First-principles data

At the LDA level, the Sc_Zr defect (3-fold site) in Zr₃AlC₂ MAX phase (with 4.17% scandium) shows a D(E) averaged from about 0.4 eV below to about 0.4 eV above E_F of 0.336 states/eV per atom.
According to GGA-PBEsol, In₂GaTe₃ (No. 12) has an E_f of -0.26 eV/atom.
At the LDA level, Ta₄C₂N (No. 166) shows a D(E) averaged from about 0.2 eV below to about 0.2 eV above E_F of 0.302 states/eV per atom.
According to HSE, the neutral Oᵢ defect in TaRuPtPd (No. 47) (32-atom supercell, referenced to the pure elements) (remark: doubtful: it includes the strain energy of another functional's geometry) has a formation energy E_f of 0.53 eV.